Computed values

When ordered Cd0.8Hg0.2Te (R3m, #160) is calculated with PBEsol, the lattice parameter a is 4.598 Å, the c lattice constant is 56.20 Å, the mass density is 6.236 g/cc, the average distance from each atom to its closest neighbor is 2.813 Å and the minimum distance between any two atoms is 2.811 Å.